compound; symmetry; theory; remark; result
NiGe2P3; #44; r2SCAN; -; "C_abs/V of a small sphere in water (400–700 nm) 9.6 μm²/μm³; C_abs/V of a small sphere in water (700–1350 nm) 7.6 μm²/μm³"
double perovskite Ca2ScTaO6; -; r2SCAN; -; "density of states effective mass for electrons 0.97 m_0; effective conduction band density of states (300 K) 2.4e+19 cm⁻³; splitting between the lowest and second-lowest conduction bands 0.06 eV; hole effective mass mh* 3.8 m_0; valence band DOS mass 5.8 m_0; effective valence band density of states (300 K) 3.5e+20 cm⁻³"
CaAu4ZnAl2; R-3m; r2SCAN; -; "average QTAIM atomic volume of Ca 14.0 Å³; average QTAIM atomic volume of Au 26.7 Å³; average QTAIM atomic volume of Zn 10.8 Å³; average QTAIM atomic volume of Al 9.1 Å³"
Sc3PtAg2; #123; r2SCAN; -; "unscreened intraband plasma energy 5.26 eV; smallest principal value of unscreened ħω_p 4.56 eV; lowest-energy plasmon 11.42 eV; negative of the ratio of the real to the imaginary part of the permittivity at 633 nm 0.58; opaque-surface solar absorptance α_sol 39 %; luminous transmittance of a 10 nm thick film 56 %"
Hf6NiRh5; #71; r2SCAN; -; "5d-projected electron count per Hf site in the occupied bands 2.9; band center ε_5d − EF of occupied Hf states -3.18 eV; 3d-projected electron count per Ni site in the occupied bands 8.8; band center ε_3d − EF of occupied Ni states -2.26 eV; 4d-projected electron count per Rh site in the occupied bands 8.3; band center ε_4d − EF of occupied Rh states -3.46 eV"
YPd2Ge2; P4/nmm; r2SCAN; -; "NN Pd–Ge separation 2.42 Å; NN Y–Ge separation 3.21 Å"
Y5RuAg4; P4/mmm; r2SCAN; -; bulk modulus 79 GPa
Sm2Zn(SO4)2(TeO3)2; #2; r2SCAN shifted to the HSE06 gap; 4f levels left out; "photon energy at which the direct absorption coefficient reaches 1 μm⁻¹ 5.96 eV; computed optical absorption onset relative to Eg 0.12 eV; photon energy at which the direct absorption coefficient reaches 10 μm⁻¹ 5.99 eV; absorption coefficient at 589 nm from direct transitions 0.00 per μm; η_max of an ideal 0.5 μm thick solar cell (direct transitions only) 0.0 %"
La4ZnGaO; Cmcm; r2SCAN; -; "avg. Bader charge (La) 1.21 e; avg. Bader charge (Zn) -1.57 e; avg. Bader charge (Ga) -1.80 e; avg. Bader charge (O) -1.46 e"
YPtAl2; #63; r2SCAN; -; formation energy from the elements -1.08 eV per atom
Mg8CuZn4; #87; r2SCAN; -; "CIELAB lightness 95; CIELAB red-green coordinate a* 0.00; color parameter b* 1; C*ab 1"
C22H24La2O16; P-1; r2SCAN with spin–orbit coupling; -; "spin-splitting energy ΔE (VB) 0.00 meV; k-linear spin-splitting coefficient of the valence band 0.00 eV Å; conduction-band spin splitting Δc 0.00 meV; conduction-band spin-splitting coefficient α 0.00 eV Å"